When HF adsorbate on the Si-terminated (011) surface of PtSi (axis setting b < a < c) precovered with 5.1 F atoms per nm² (1.58 nm² cell) is calculated with rev-vdW-DF2, the d(F–H) in the adsorbate is 0.94 Å. When Sc at the Σ17 (530)[001] symmetric tilt grain boundary in bcc Mo (one solute atom per 0.87 nm²) is calculated with DFT (PBEsol) (remark: the same calculation in r2SCAN missed its lab check), the segregation energy at the most stable site, relative to a substitutional site in bulk Mo (negative = favorable segregation) is -0.39 eV. We ran RPBE on r2SCAN geometries on substitutional vanadium on the Zr site in hexagonal zirconium diboride (No. 191) (remark: not checked against measurements; may not be converged with the cell's size) and found that its defect formation energy of dissolved V, chemical potentials fixed by bulk V and bulk Zr is 1.76 eV. We ran LAK on r2SCAN geometries on an O atom (bonded to 4 Zn; 2.98 Å from the defect) at an O vacancy holding one H (charge -1; as H on metal; the missing O was bonded to 1 Ga and 3 Zn; nearest metals Zn at 1.3 Å, Ga at 1.7 Å, Zn at 2.0 Å, Zn at 2.1 Å and Zn at 3.2 Å) in amorphous Ga-Zn oxide (Ga:Zn = 1:2) (remark: such values missed their lab check; a learned potential made the glass; it may ionize in a larger cell; metals trap two of the electrons, and in HSE06 such forms are almost never as stable as charge +1) and found that its ¹⁷O C_Q is 2.18 MHz. When the reaction Zr* + TMEDA(g) → Zr(TMEDA)* (TMEDA = tetramethylethylenediamine) at a top Zr atom (originally bonded to 6 F; already out on the surface, 6.4 Å from its lattice site) on fluorinated (-111)-oriented slab of monoclinic ZrO2 with 18.0 × 10¹⁴ fluorine atoms per cm² (in a rebuilt form of the surface, 1.33 nm² cell) is calculated with RPBE//r2SCAN+rVV10 (remark: not checked against measurements; the surface has many rebuilt forms, and lower ones may exist; the surface is metastable, as it has a lower form), the reaction energy of the ligand uptake step is 0.34 eV. When substitutional As on the Mg site in periclase (magnesium oxide) (charge +1) is calculated with r2SCAN + T-matrix (remark: not checked against measurements; the defect's scattering is probably a little low; a charged defect's resonance can depend on the cell's size), the lowest resonance frequency in phonon scattering from the phase shifts, including broad resonances is 4.4 THz. When near-interface H interstitial in Si2N2O/Si(001) (1.3 Å into the Si from interface 2, bonded to 2 Si at charge +1, bonded to 1 Si at charge -1) is calculated with HSE06 hybrid DFT (remark: one site in one model; this method missed its lab check; includes rebonding), the mass-weighted displacement ΔQ between charge states +1 and -1 is 6.1 amu^½ Å. We ran r2SCAN+rVV10 on the ligand transfer O* + COF2 → O-COF* + F*, which hands F to a top Y atom (originally bonded to 5 O) on bare bixbyite Y2O3(111) (1.94 nm² cell) (remark: not checked against measurements; a higher saddle may lie on the way; the saddle covers only a later part of the step; the saddle covers only part of the step) and found that its reverse activation energy is 1.45 eV. When an O atom (bonded to 3 Ga and 1 Zn; to 2 Ga and 1 Zn without the defect; 2.45 Å from the defect) at interstitial H (charge -1; as H on metal; nearest metals Ga at 1.8 Å, Zn at 1.8 Å, Zn at 2.8 Å, In at 2.9 Å and Ga at 3.1 Å) in amorphous In-Ga-Zn oxide (In:Ga:Zn = 1:3:2) is calculated with r2SCAN meta-GGA (remark: not checked against measurements; a learned potential made the glass; usually not the lowest form at this charge; without the cell's charged background, about 0.2 eV higher per unit of positive charge; with the core hole its sign may differ), the initial-state chemical shift of the O 1s binding energy from its mean in the defect-free film is 0.24 eV and the initial-state chemical shift of the O 1s XPS binding energy from the same atom's defect-free value is -0.21 eV. We ran r2SCAN+rVV10 on α-In2Se3-structured Al2Se3 bilayer, back to back with the fourfold sides outermost, AbBcA BaCcB → AbBcA CbAaC sliding (sites lettered from the bottom, anions in capitals) (remark: not checked against measurements) and found that its 2D elastic tensor component C11 of one layer is 108.7 N/m and its 2D elastic tensor component C12 of one layer is 34.4 N/m. We ran DFT (PBEsol) on 5-atom Ti cluster on the Rh(111) surface (lowest heaped or upright form) and found that its min. d(Ti–Ti), intracluster is 2.49 Å, its d_min(Rh_surf) is 2.26 Å, its Q_Bader of the cluster is 3.43 e, its net Hirshfeld spin moment of the cluster is 2.3 Bohr magnetons and its adhesion energy relative to the free cluster frozen in its supported geometry (positive = bound) is 18.42 eV. When interstitial O next to a vacancy of Si in RuSi (Pm-3m) is calculated with r2SCAN + defect scattering theory (remark: not checked against measurements), the residual resistivity increase per at.% of defects, dilute limit is 39.8 μΩ cm per at.%. When an O atom (bonded to 1 Ga and 2 Zn; 3.78 Å from the defect) at interstitial H (charge -1; as H on metal; nearest metals Zn at 1.6 Å, Zn at 1.7 Å, Zn at 2.7 Å, Zn at 2.9 Å and Zn at 3.0 Å) in Ga-Zn-O in the amorphous phase (Ga:Zn at. ratio 1:5) is calculated with LAK on r2SCAN geometries (remark: such values missed their lab check; a learned potential made the glass; usually not the lowest form at this charge; includes a lasting rearrangement of the glass), the ¹⁷O C_Q is 5.02 MHz. When Au on Sn's site in rutile SnO2 (P42/mnm) (charge 0, spin 1/2, about C2h symmetry, nucleus: Au with 6 O at 2.01 to 2.20 Å, part of the defect and with the most spin) is calculated with HSE06 hybrid DFT (remark: transition-metal guests' couplings missed their lab check; the orbital term is left out, and may be large), the isotropic hyperfine parameter a for ¹⁹⁷Au is -90.3 MHz and the ¹⁹⁷Au hyperfine anisotropy parameter (A∥ − a_iso)/2 is 19.1 MHz. When Cl trapped at a vacancy of Ti in Ti5Si3 (P63/mcm) (the lowest of the inequivalent Ti sites, Cl next to 5 Ti) is calculated with r2SCAN meta-GGA (remark: rough, from a coarse k-mesh), the defect relaxation volume is 7.9 Å³. When the intermediate in the aqueous oxidation of the Si-Si bond of SiH(OSiH3)(SiH3)-SiH3 (a cluster model of silicon's native oxide) by H2O2 with HF (3 further explicit waters, etchant at 1 mol/L, its parts already together, multistep oxidation; at this point: adduct) is calculated with ωB97M-V/SMD//B3LYP-D4, the Si-Si WBO (bond to leaving group) is 0.95, the IAO net charge q(Si) of the central atom is 0.66 e and the leaving Si atom charge (IAO) is 0.33 e. When amorphous MgAl2O4 with one added Mo atom (charge +2, Fermi level at mid-gap, mean over cells' lowest sites) is calculated with PBEsol on r2SCAN geometries (remark: not checked against measurements; a learned potential made the glass), the solution energy relative to bulk Mo is 3.75 eV and the E_sol vs. isolated Mo atom is -3.37 eV. When H_i at the core of the mixed threading dislocation with b = 1/3⟨11-23⟩ in hexagonal aluminum nitride (No. 186) (Burgers vector 1/3⟨11-23⟩, line along [0001], glide plane (1-100), lowest core structure found, one defect per 10.0 Å of line) is calculated with r2SCAN meta-GGA (remark: this method missed its lab check in Si; may not be converged with the cell's size), the binding energy to the dislocation (positive = attractive) at a Fermi level 0.9 eV above the VBM is 2.26 eV and the binding energy to the dislocation (positive = attractive) at a Fermi level 3.58 eV above the VBM is 2.23 eV. When Nb on Si's site in zinc-blende SiGe (F-43m) (an ordered alloy, charge -1, spin 1, about Td symmetry, nucleus: Nb with 4 Ge at 2.53 Å, part of the defect and with the most spin) is calculated with PBEsol on HSE06 geometries (remark: transition-metal guests' couplings missed their lab check; much of the isotropic part may be the PAW potential's error; the PAW potential put a test molecule's isotropic part far off; the orbital term is left out, and may be large), the isotropic hyperfine parameter a(⁹³Nb) is 11.9 MHz. We ran transition-state theory on RPBE with PBEsol's prefactor on one Hf adatom at the triangular-microfaceted B step of the Ru(0001) surface (remark: the same calculation in r2SCAN+rVV10 missed its lab check on barriers) and found that its terrace hopping rate per path at 25 °C is 2e+06 s⁻¹, its terrace hopping rate per path at 100 °C is 3.2e+07 s⁻¹, its terrace hopping rate per path at 250 °C is 7.3e+08 s⁻¹ and its terrace hopping rate per path at 400 °C is 4.2e+09 s⁻¹. We ran HSE06 hybrid DFT on a C-on-Si antisite defect paired with substitutional vanadium on the Si site in 4H-silicon carbide (No. 186) (4H polytype, charge -1, spin 1, on the quasi-cubic site of Si and the quasi-cubic site of Si, about C1 symmetry, nucleus: Si with 4 C at 1.88 to 1.92 Å, 3.03 Å from the atom with the most spin) (remark: the isotropic part lacks core polarization) and found that its ²⁹Si isotropic hyperfine coupling constant is -15.1 MHz and its anisotropic HF interaction constant b for ²⁹Si (defined by A∥ = a + 2b) is -0.77 MHz. When the reaction Ir(EtCp)(chd)* + O* → Ir(cyclo[CH2CHCHCHCHCH])(EtCp)* + OH* on Ir(100) (chd: 1,3-cyclohexadiene) is calculated with RPBE//rev-vdW-DF2 (remark: this method puts whole depositions too far uphill; an adsorbed state has a lower form, perhaps behind a barrier; an adsorbate's ring lies on the surface, and has nearly left its metal), the reaction energy E_rxn, non-interacting separate adsorbates is -2.49 eV. We ran r2SCAN+rVV10 on the band of the Hf-Cl stretch of Cl bonded to Hf (one mode per cell) at the reacting site before the step O-HfCl3* + H2O → O-HfCl2(OH)* + HCl (earlier: HfCl4 binds at O-H and loses Cl as HCl) on hydroxylated m-ZrO2(-111) with 4.5 bridging OH/nm² (1.3 nm² cell) (remark: such values missed their lab check in r2SCAN+rVV10; less sure, as it couples to atoms that were held) and found that its vibrational frequency in the harmonic approximation is 343 cm^-1 and its harmonic wavenumber ν̃ of the deuterated analogue (D instead of H) is 341 cm^-1. We ran DD-r2SCAN on substitutional Ag on the Ga site in zincblende gallium arsenide (net spin 2 μB at charge 0 and 1 μB at charge -1) (remark: such values missed their lab check) and found that its reorganization energy in charge state 0, from the optimized geometry of charge state -1 is 0.08 eV, its dimensionless Huang–Rhys coupling constant S for the defect relaxing in charge state 0 from its charge -1 geometry is 5.5, its ħω_eff, charge state q = 0, along the 0/-1 configuration coordinate is 13 meV, its reorganization energy in charge state -1, from the optimized geometry of charge state 0 is 0.09 eV, its dimensionless Huang–Rhys coupling constant S for the defect relaxing in charge state -1 from its charge 0 geometry is 5.9 and its ħω_eff, charge state q = -1, along the 0/-1 configuration coordinate is 13 meV.